formula  symmetry  case  method  remark  result
AuGaSSe  Cm, no. 8  +1% biaxial strain in the (001) plane, other dimensions held  PBE+D3(BJ)  doubtful  density of states within about 0.2 eV of the Fermi level 0.214 states/eV per atom
ruthenium mercury carbide Ru3HgC  Pm-3m, no. 221  -  LDA  -  density of states within about 0.2 eV of the Fermi level 1.237 states/eV per atom; largest spin moment on one atom 0.000 μB
yttrium gold aluminum telluride Y2AuAlTe5  P3m1, no. 156  +0.8% biaxial strain in the (10-10) plane  rev-vdW-DF2  -  density of states within about 0.2 eV of the Fermi level 0.239 states/eV per atom; energy relative to the unstrained cell 0.495 meV/atom; mean in-plane stress, positive in tension 0.354 GPa
titanium tin selenide TiSnSe4  -  freestanding sheet, +1.5% biaxial strain in its plane  PBEsol  -  density of states within about 0.2 eV of the Fermi level 0.215 states/eV per atom; energy relative to the unstrained cell 3.931 meV/atom; mean in-plane stress, positive in tension 1.088 N/m
FePtNi intermetallic  P3m1, no. 156  -  r2SCAN  -  density of states within about 0.2 eV of the Fermi level 0.757 states/eV per atom; mean Fermi velocity 4.491 10⁵ m/s; spin polarisation near the Fermi level -58.53 %; largest spin moment on one atom 3.053 μB
cubic perovskite barium ruthenate  Pm-3m, no. 221  at 8 GPa  PBEsol  -  density of states within about 0.2 eV of the Fermi level 0.706 states/eV per atom; spin polarisation near the Fermi level 2.17 %; largest spin moment on one atom 0.521 μB
Ta2MoCN2  Amm2, no. 38  -  PBEsol  -  density of states within about 0.2 eV of the Fermi level 0.181 states/eV per atom
AuCoIn  P63/mmc  -  LDA  -  density of states within about 0.2 eV of the Fermi level 0.896 states/eV per atom; spin polarisation near the Fermi level -26.74 %; largest spin moment on one atom 0.370 μB